## ZnTe
GW (G0W0@PBEsol) results
calculated band gap: 2.2 eV
experimental value: band gap 2.2 eV (approximate)

## alpha′-InAg<sub>3</sub>, P = 2.5 GPa
LDA results
mean magnitude of the group velocity on the Fermi surface: 12.66 10⁵ m/s